DFT results

Q: What does r2SCAN meta-GGA give for cleavage through a sheet of Ge on Si sites in the (111) plane of Si (Fd-3m) (1.95 Ge per nm² or 1 per 4 primitive cells of the plane, neutral cell, cut between atomic planes 2.36 Å apart) (remark: not checked against measurements; may depend on the slab's thickness; less certain, as the guest may lift the face's reconstruction)?
A: The change in relaxed work of separation per Ge atom (bulk-to-surface segregation energy, negative if embrittling) is -0.23 eV, the relative change in relaxed W_sep vs. the pure crystal is -2.3 % and the relaxed W_sep (total for the two surfaces) is 2.96 J/m2.

Q: What does r2SCAN+rVV10 on r2SCAN geometries give for (111) cleavage through a layer of substitutional Ge on Ag sites in cubic Ag (#225) (Γ_Ge = 3.42 nm⁻² (1 per 4 primitive 2D cells), cell charge q = 0, cleaved between atomic planes spaced by 2.37 Å) (remark: the same calculation in r2SCAN missed its lab check)?
A: The change in relaxed work of separation per Ge atom (bulk-to-surface segregation energy, negative if embrittling) is -0.39 eV and the relative change in relaxed W_sep vs. the pure crystal is -8.9 %.